crystal & space group & case & functional & remark & net spin moment of the cell [μB] & largest spin moment on one atom [μB] \\
\hline
Ga4Te3Se & P3m1 & neutral Ga-on-Te antisite (site 2 of 3), 32-atom cell & LAK & doubtful: the moment doesn't fit the electron count, so bands are partly filled on this k-mesh & 0.778 & 0.153 \\
AlBNP & P3m1, no. 156 & neutral missing boron atom, 36-atom cell & PBE+D3 & doubtful & 0.000 & 0.000 \\